## Ge1 Ti1 Y1 (100) surface (space group P4/nmm), 10.0 Å thick film
revPBE results
remark: doubtful: it includes the strain energy of another functional's geometry
surface energy: 1.55 J m⁻²

## barium monosilicide, (001)-oriented slab, thickness of about 10 Å, with substitution of the outermost Ba by Sr
PBEsol results
density of states N(E) averaged over approximately E$_F$ ± 0.2 eV: 0.643 states/eV per atom

## Br2 Cl2 Zr1 (space group P2)
PBE+D3(BJ) results
crystallographic density D$_x$: 3.570 g/cm³
mean nearest-neighbour distance: 2.471 Å
lattice parameter along the a axis: 6.340 Å
b-axis length: 7.640 Å
lattice parameter c: 6.435 Å
β (conventional cell): 106.1 °

## quartz-type germanium dioxide (0001) surface, 5.7 Å thick film
TPSS results
computed minimum vertical band gap: 2.447 eV
observed: bulk GeO2 (hexagonal, quartz type, P3121): band gap 6.6 eV

## Na2Se, (110) film, about 10 Å thick, with Ag for the outermost Na
HSE06@PBE results
E$_{vac}$ − E$_{CBM}$: 4.83 eV

## Hg1 Mg3 S2 Se2 (11-20) surface (space group P3m1), 4.1 Å thick film
HSE06@PBE results
computed bandgap: 3.51 eV

## TaWMo3 (space group Cm), (010) surface, 8.9 Å film
r²SCAN results
remark: doubtful: it includes the strain energy of another functional's geometry
surface energy: 3.11 J m⁻²

## Ge1 N4 Si2 (010) surface (space group P2$_1$/m), 4.5 Å thick film
HSE06@PBE results
E$_{vac}$ − E$_{CBM}$: 4.85 eV

## calcium diazenide (100) surface (space group I4/mmm), 8.9 Å thick film
r²SCAN results
computed bandgap: 0.00 eV

## Mo1 N2 Ti1 (space group P-6m2), point defect S$_{N}$, 1 out of 18
PBEsol results
energy of substitution: 3.02 eV

## Co4 Fe1 (space group Immm)
PBE results
lattice parameter along the a axis: 2.515 Å
b-axis length: 3.514 Å
lattice parameter c: 12.63 Å
crystallographic density D$_x$: 8.675 g/cm³
mean nearest-neighbour distance: 2.488 Å
shortest interatomic distance: 2.481 Å

## Cu3Al2, (001) film, about 10 Å thick ({103} on the underlying tetragonal axes)
PBE results
density of states N(E) averaged over approximately E$_F$ ± 0.2 eV: 0.310 states/eV per atom